Na6PbBr8 in No. 225 by HSE06 -> computed electronic band gap 4.5 eV
C12H18Cl3NO2Si2Ti in No. 2 by HSE06 -> computed electronic band gap 3.0 eV
TaNi14Zn in P4/mmm by r²SCAN -> computed electronic band gap 0.0 eV
CaIn2F8 in No. 12 by GW (G₀W₀@r2SCAN) -> computed electronic band gap 9.0 eV